Computed values

When a Zn atom (bonded to 4 O at 1.91 to 2.09 Å) in low-density amorphous InGaZnO4 (5.53 g/cm³) (undefected host, quenched structure no. 2) is calculated with HSE06 on r2SCAN geometries (remark: such values missed their lab check; a learned potential made the glass), the ⁶⁷Zn quadrupolar coupling constant C_Q is 24.4 MHz.

When a Zn atom (bonded to 4 O; 3.46 Å from the defect) (the lower in coupling of 2 such) at an O vacancy holding one H (charge +1; as H on metal; the missing O was bonded to 2 In and 1 Zn; nearest metals Zn at 1.8 Å, In at 2.1 Å, Zn at 2.7 Å, In at 2.7 Å and Zn at 2.9 Å) in amorphous In-Zn oxide (In:Zn = 1:3) is calculated with HSE06 on r2SCAN geometries (remark: such values missed their lab check; a learned potential made the glass; includes a lasting rearrangement of the glass), the ⁶⁷Zn quadrupolar coupling constant C_Q is -14.5 MHz.

We ran HSE06 on r2SCAN geometries on a Zn atom (bonded to 5 O at 1.99 to 2.18 Å) in amorphous In-Ga-Zn oxide (In:Ga:Zn = 1:1:2) (defect-free, quenched sample 3) (remark: such values missed their lab check; a learned potential made the glass) and found that its ⁶⁷Zn quadrupolar coupling constant C_Q is 22.9 MHz.

We ran LAK on r2SCAN geometries on a Zn atom (bonded to 4 O; 2.98 Å from the defect) at an O vacancy holding one H (charge +1; as H on metal; the missing O was bonded to 2 In and 1 Ga; nearest metals In at 2.1 Å, In at 2.4 Å, Zn at 2.6 Å, Ga at 2.7 Å and Zn at 3.1 Å) in amorphous In-Ga-Zn oxide (In:Ga:Zn = 2:1:1) (remark: such values missed their lab check; a learned potential made the glass) and found that its ⁶⁷Zn quadrupolar coupling constant C_Q is 26.3 MHz.

We ran r2SCAN with semicore states on a Zn atom (bonded to 4 O at 1.89 to 2.08 Å) in amorphous In-Ga-Zn oxide (In:Ga:Zn = 4:2:3) (defect-free, quenched sample 2) (remark: such values missed their lab check; a learned potential made the glass) and found that its ⁶⁷Zn quadrupolar coupling constant C_Q is -33.7 MHz.

When a Zn atom (bonded to 4 O at 1.88 to 2.10 Å) in a-Ga-Zn-O (cation ratio Ga:Zn = 1:1) (undefected host, quenched structure no. 1) is calculated with r2SCAN with semicore states (remark: such values missed their lab check; a learned potential made the glass), the ⁶⁷Zn quadrupolar coupling constant C_Q is -25.1 MHz.

We ran HSE06 on r2SCAN geometries on a Zn atom (bonded to 5 O at 1.97 to 2.22 Å) in amorphous In-Ga-Zn oxide (In:Ga:Zn = 2:1:2) (defect-free, quenched sample 3) (remark: such values missed their lab check; a learned potential made the glass; the sign means little, as η is near 1) and found that its ⁶⁷Zn quadrupolar coupling constant C_Q is -20.8 MHz.